Calculated properties

Sr2Pd2In [P-1], Ag substituting for In, 1 in 6 by PET-MAD-S 1.6 (machine-learned potential) → substitution energy 0.75 eV
AlAsGa2Sb2 (010) surface [Imm2], 8.6 Å slab by HSE06@PBE → ionization energy 4.97 eV
ordered InTe0.5Se0.5 [R3m], 2D sheet, 1-layer-thick film by HSE06@PBE → computed band gap 1.75 eV
CaMgSi, (010) surface slab, roughly 9 Å in thickness, outermost Mg sites occupied by Na by DFT-PBEsol → computed band gap 0.00 eV